According to MACE-MPA-0 (machine-learned potential), TiCoSn in P63/mmc has a lowest Γ-point phonon frequency excluding acoustic modes (imaginary reported as negative) of 79.24 cm^-1.
At the PET-OMAD-S (machine-learned potential) level, AgCu5 in Cmmm shows a lowest Γ-point phonon frequency excluding acoustic modes (imaginary reported as negative) of 120.8 cm^-1.
At the r2SCAN meta-GGA level, InZnVF6 in P312 shows a lowest Γ-point phonon frequency excluding acoustic modes (imaginary reported as negative) of -674.0 cm^-1.
At the DFT (PBEsol) level, In5As2Sb3 in Cm shows a lowest Γ-point phonon frequency excluding acoustic modes (imaginary reported as negative) of 35.96 cm^-1.